Crystal  Space group  Case  Functional  Remark  Result
2-atom cobalt cluster on the α-cristobalite SiO2(101) surface functionalized with 4.9 Si-CH3 groups/nm²  -  no reaction with the surface  r2SCAN+rVV10  this method missed its lab check; rests on an intact structure that is metastable against reacting with the surface  energy of the heaped or upright form less the flat-lying form -0.12 eV
ZnInGaO4  R3m, No. 160  La-for-Ga substitution (LaGa), ordered approximant, zero net defect charge  PBEsol (partly with r2SCAN force constants) + T-matrix  not checked against measurements; the real, disordered material conducts heat much less well  phonon frequency at the scattering resonance 2.0 THz
bare (-111) surface of monoclinic HfO2  -  C atom (bonded to 3 H and Al) of intact adsorbed AlMe2Cl, coverage = 0.76/nm2  PBEsol ΔSCF on r2SCAN+rVV10 geometries  not checked against measurements  C 1s core-electron binding energy shift (ΔCEBE) relative to C attached to 3 H and Al in an isolated (CH3)2AlCl molecule -1.43 eV
2×1-reconstructed clean Si(001)  -  reaction InCl3(g) → InCl2* + Cl* (dissociative adsorption; the two halves go to neighbouring atoms of two dimers in one row) at whichever two nearby dimer atoms give the lowest path (bare Si and bare Si), surface cell area 2.36 nm²  HSE06-D3(BJ)//r2SCAN+rVV10  not checked against measurements; a state with two lone dangling bonds may have a lower, spin-polarized form; other bonds change too; the path was followed in a higher electronic state  reaction energy relative to the separated reactants -3.79 eV